Simulation summary

Q: What does r²SCAN+U give for KIn2WF8 (space group C2/m)?
A: The energy separation to the next valence band of the same spin is 1.05 eV.

Task: estimate the r2SCAN meta-GGA result for RbNpGeO5 (space group C2/c).
Answer: energy separation to the next valence band of the same spin 0.00 eV

Task: estimate the r²SCAN+U result for U2O5 (space group C2/c).
Answer: energy separation to the next valence band of the same spin 0.00 eV and energy separation between the spin-up and spin-down valence-band maxima 0.15 eV

Task: estimate the r²SCAN+U result for Ca2ZrVO6 (space group C2/m).
Answer: energy separation to the next valence band of the same spin 1.36 eV

Q: What does r²SCAN+U give for Na3Ni5O10 (space group P-1)?
A: The energy separation to the next valence band of the same spin is 0.07 eV.

Task: estimate the r²SCAN+U result for K3HgNi2F9 (space group P-3m1).
Answer: energy separation to the next valence band of the same spin 0.00 eV

Q: What does r²SCAN+U+rVV10 give for V3As2O9 (space group P4bm)?
A: The energy separation to the next valence band of the same spin is 0.00 eV.

Q: What does r²SCAN+U give for Mn3Sb(PO4)4 (space group Pm)?
A: The energy separation to the next valence band of the same spin is 0.15 eV.

Q: What does r²SCAN+U give for Na2CdCoO4 (space group I-4)?
A: The energy separation to the next valence band of the same spin is 0.00 eV.

Task: estimate the r²SCAN+U result for CaYV2O6 (space group Pc).
Answer: energy separation to the next valence band of the same spin 0.06 eV

Q: What does r²SCAN+U+rVV10 give for LiFe2Cl6 (space group C2)?
A: The energy separation to the next valence band of the same spin is 0.71 eV.

Q: What does r²SCAN+U give for Cs2UI6 (space group Fm-3m)?
A: The energy separation to the next valence band of the same spin is 0.00 eV.

Task: estimate the r²SCAN+U+rVV10 result for Mg3VCl8 (space group R-3m).
Answer: energy separation to the next valence band of the same spin 0.03 eV

Q: What does r²SCAN+U give for Li2VWO6 (space group P1)?
A: The energy separation to the next valence band of the same spin is 1.65 eV.

Task: estimate the r2SCAN meta-GGA result for AgHg(CO3)2 (space group C2/c).
Answer: energy separation to the next valence band of the same spin 0.00 eV

Q: What does r²SCAN+rVV10 give for Cs3Ac2NpSe6 (space group C2/m)?
A: The energy separation to the next valence band of the same spin is 0.01 eV.

Task: estimate the r²SCAN+U result for Mn3Cr2Sb(PO4)6 (space group P1).
Answer: energy separation to the next valence band of the same spin 0.03 eV

Q: What does r²SCAN+rVV10 give for K3LiNp2S6 (space group C2/m)?
A: The energy separation to the next valence band of the same spin is 0.00 eV.

Task: estimate the r²SCAN+U result for FeClO2 (space group P2/c).
Answer: energy separation to the next valence band of the same spin 0.13 eV

Task: estimate the r²SCAN+U result for Cs2SrCoF6 (space group Fm-3m).
Answer: energy separation to the next valence band of the same spin 0.00 eV and energy separation between the spin-up and spin-down valence-band maxima 0.86 eV

Task: estimate the r²SCAN+rVV10 result for Na2SrNpTe4 (space group P2/m).
Answer: energy separation to the next valence band of the same spin 0.17 eV

Task: estimate the r2SCAN meta-GGA result for Gd2ZnTiO6 (space group P21/c).
Answer: energy separation to the next valence band of the same spin 0.00 eV

Q: What does r²SCAN+rVV10 give for C11H19Cl2FeN2PS (space group P-1)?
A: The energy separation to the next valence band of the same spin is 0.00 eV and the energy separation between the spin-up and spin-down valence-band maxima is 1.42 eV.

Task: estimate the r²SCAN+U result for SrNi2V2O8 (space group R-3).
Answer: energy separation to the next valence band of the same spin 0.23 eV

Task: estimate the r²SCAN+U result for Na2Li3CoO4 (space group Pnnm).
Answer: energy separation to the next valence band of the same spin 0.00 eV

Task: estimate the r²SCAN+rVV10 result for KUBr6 (space group C2/m).
Answer: energy separation to the next valence band of the same spin 0.31 eV

Q: What does r2SCAN meta-GGA give for Ag5(BF4)2F4 (space group P-1)?
A: The energy separation to the next valence band of the same spin is 0.03 eV.

Q: What does r2SCAN meta-GGA give for BaPtPuS3 (space group Cmcm)?
A: The energy separation to the next valence band of the same spin is 0.00 eV.

Task: estimate the r2SCAN meta-GGA result for ReP2O7 (space group P-1).
Answer: energy separation to the next valence band of the same spin 0.00 eV

Q: What does r2SCAN meta-GGA give for Mg5MnS6 (space group C2/m)?
A: The energy separation to the next valence band of the same spin is 0.04 eV.

Q: What does r2SCAN meta-GGA give for Gd5As2O10F (space group P1)?
A: The energy separation to the next valence band of the same spin is 0.01 eV.

Q: What does r2SCAN meta-GGA give for Na3Mg2IrO6 (space group C2/m)?
A: The energy separation to the next valence band of the same spin is 0.32 eV.